CuCl(110) facet, top Cu atom (originally bonded to 3 Cl) carrying 2 CO, 1.60 nm² cell
functional: r²SCAN+rVV10
remark: a state may be metastable; the whole slab distorted, so it may not be the real surface
atomic charge of Cu from Bader analysis: 0.71 e
net Bader charge of all ligands: -0.22 e
Cu atom outward displacement: 1.26 Å
minimum Cu-surface bond length: 2.24 Å
number of surface bonds retained by the Cu atom: 1